First-principles data

compound  symmetry  theory  remark  maximum zone-center phonon frequency (no LO-TO splitting) [cm-1]
PbSn4S5  C2/m  PET-MAD-S 1.6 (machine-learned potential)  without LO-TO splitting  211